Simulation summary

Compound & Case & Theory & Remark & Result \\
\hline
amorphous RuO2 film on Ru(0001) bearing 3.8 OH/nm² (model of the native oxide on Ru) & reaction Hf(NMe2)4 → C8H23HfN4* + H* (by C-H scission; Hf(NMe2)4 = tetrakis(dimethylamido)hafnium) at a full inhibitor layer of acetic acid (bound by AcOH + OH* → C2H3O2* + H2O; 3.8 per nm²), lateral cell area: 1.57 nm² & rev-vdW-DF2//r2SCAN+rVV10 & not checked against measurements; a product has no bond to the surface, and might desorb; its electronic state is in doubt; one patch of a glass that a learned potential made & energy change of reaction from isolated reactants to adsorbed products -0.57 eV \\
the gas-phase abstraction Cu(iPr-amd) + H → Cu(CH3CH(CH2)NC(CH3)NCH(CH3)CH3) + H2 & iPr-amd: N,N'-diisopropylacetamidinate & PW6B95-D3(BJ)//ωB97X-D3(BJ) & the same calculation in ωB97M-V missed its lab check on activation energies & activation enthalpy at 298 K relative to the separated reactants on the doublet surface 4.0 kJ mol⁻¹ \\